AlCNNb (space group P3m1) was studied in DFT (r2SCAN), where its DOS near EF (about ±0.2 eV) equals 0.632 states/eV per atom and its Fermi-surface average of vF equals 2.225 10⁵ m/s.
Within DFT (r2SCAN), a neutral missing P atom (v_P) (4-fold site) in Mo2P3 (space group P-6m2) (35-atom supercell) is found to have an average outward relaxation of the first-neighbor shell around the defect of -0.032 angstrom and a largest atomic shift in the host crystal of 0.174 angstrom.
Within DFT (r2SCAN), a neutral native Pt interstitial (Pt_i) in CaGePt (space group P31m) (27-atom supercell) is found to have a largest atomic shift in the host crystal of 0.748 angstrom.
Within DFT (r2SCAN), a substitutional Pd impurity at the Fe site (Pd_Fe) in rhombohedral BiFeO3 (space group R3c) (1 out of 6) is found to have an a of 5.594 angstrom, a cell length c of 13.91 angstrom, an average nearest-neighbor distance at the 6-coordinate dopant site of 2.092 angstrom and a relative change in mean atomic volume of 0.945 %.
Within DFT (r2SCAN), a neutral Cu-on-Al antisite (next to 4 Al and 8 Cu) in Cu7GaAl4 (space group P-1) (24-atom cell) is found to have a DOS near EF (about ±0.4 eV) of 0.223 states/eV per atom.
A sheet of TiMnS4 (space group P2/m) (2 layers) was studied in rVV10, where its DOS near EF (about ±0.2 eV) equals 0.198 states/eV per atom, its spin polarization P close to the Fermi level equals -44.35 % and its largest local magnetic moment (spin contribution) equals 2.713 Bohr magnetons.
Ga6La2Ni(111) (space group Fm-3m) (10.2 Å thick film) was studied in r2SCAN+rVV10, where its surface energy γ equals 1.39 J/m2.
Within hybrid DFT (HSE06), Bi2O5Sr2 (space group P21/m) is found to have a theoretical maximum gap around the Fermi energy of 3.210 eV and a theoretical HOMO-LUMO energy gap ΔEHL of 3.210 eV.
Br6CoCs2Sc(10-10) (space group P-3m1) (19.7 Å thick film) was studied in hybrid DFT (HSE06), where its largest local magnetic moment (spin contribution) equals 1.961 Bohr magnetons.
Within hybrid DFT (HSE06), a substitutional Se impurity at the Te site (Se_Te) in RuTe2Zr6 (space group P31m) (1 out of 6) is found to have an energy of substitution of -0.40 eV.
Within HISS+SOC, an ultrathin sheet of Hf2NbS8Zr (space group Pm) (2 layers thick) is found to have a theoretical band-gap energy of 0.00 eV.
Within hybrid DFT (HSE06), Au3AgSn3 (space group R-3) is found to have a mean atomic volume of 23.7 Å³/atom.